First-principles data

According to r2SCAN, monoclinic Sc$_4$TaC$_4$ [No. 12] has a bulk modulus of 149 GPa.
According to r2SCAN, monoclinic NbO$_2$ [No. 14] has an energy gain of the FM state over the most stable alternative spin configuration of -26.1 meV per magnetic atom.